{"compound": "β-Sn", "system": "uniaxially strained by -3.6% along [100]", "method": "GGA-PBEsol", "remark": "doubtful", "ΔE vs. the undeformed cell [meV atom⁻¹]": -0.876}